At the GGA-PBEsol level, tetragonal Ru2BaSb2 [I4/mmm, #139] shows a formation energy from the elements of -0.4 eV atom⁻¹.
At the r²SCAN level, rhombohedral RbPbF3 (rubidium lead trifluoride) [R3m, #160] shows a calculated density of 5.37 g cm⁻³, an energy relative to the most stable decomposition products of 51 meV atom⁻¹ and a cohesion energy of 3.90 eV atom⁻¹.
According to r²SCAN, cubic Sn3Ba4SiO12 [Im-3m, #229] has a magnetic moment per atom of 0.0 Bohr magnetons per atom.
At the r²SCAN level, tetragonal CoSrK2H5 [I4mm, #107] shows a calculated density of 2.84 g cm⁻³, an energy relative to the most stable decomposition products of 238 meV atom⁻¹ and a cohesion energy of 2.39 eV atom⁻¹.
According to r²SCAN, NbMo2Ge [P42/mmc] has a magnetic moment per atom of 0.0 Bohr magnetons per atom.
According to r²SCAN, cubic Pd2LiSb [Fm-3m, #225] has an energy width of the hyperbolic regime of 0.00 eV, a minimum principal-axis plasma energy ħω_p,min of 6.94 eV, a polarization-dependent reflectance difference (633 nm) of 0 points and a plasma frequency anisotropy ω_p,mid/ω_p,max along the principal axes of 1.
At the r2SCAN+rVV10 level, hexagonal In2HgPt3 [P-6m2, #187] shows a calculated VBM–CBM gap of 0.0 eV.
At the r2SCAN+rVV10 level, cubic GaVOs2 [Fm-3m, #225] shows a formation energy from the elements of -0.3 eV atom⁻¹.